Compound; Symmetry; Method; Result
V2OBr3; #11; r²SCAN+U+rVV10; θCW -353 K
Y4SbAsTe2; P2/m; r²SCAN+rVV10; "ε2^inter(3 eV) 7.4; ε2^inter(5 eV) 9.8"
YScSb2; Pmmn; r²SCAN+rVV10; centroid of the occupied Sb 5p PDOS (EF = 0) -2.39 eV
K2BaSnTe4; I-42m; r²SCAN+rVV10; "in-plane (ab) hole effective mass 0.66 m₀; effective mass of holes in the c direction 4.1 m₀"
MnPdRuO6; C2/c; r²SCAN+U; "electron density-of-states effective mass 3.0 m₀; effective density of states at the conduction band edge at 300 K 1.3e+20 cm^-3; gap to the next-higher conduction band in the same spin channel 0.00 eV; separation between the spin-up and spin-down conduction band minima 0.87 eV; effective mass of a hole (m*h) 2.1 m₀; valence band DOS mass 2.1 m₀"
RbSbClF3; #2; r2SCAN; "E_above_hull 0.0 meV per atom; atomization energy per atom 3.65 eV atom⁻¹; ρ_calc 3.85 g/cc; SOC-corrected formation energy -2.436 eV atom⁻¹"
LiMg3(PO4)(P2O7); #62; r2SCAN; "shear modulus 56.2 GPa; Young's modulus 140 GPa; Poisson's ratio ν 0.25; ρ_calc 2.92 g/cc; hydrostatic bulk modulus 90.4 GPa; A^U 0.23"
Rb3AuF8; #186; r2SCAN; "avg. Bader vol. (Rb) 25.8 Å3; avg. Bader vol. (Au) 11.5 Å3; avg. Bader vol. (F) 16.1 Å3"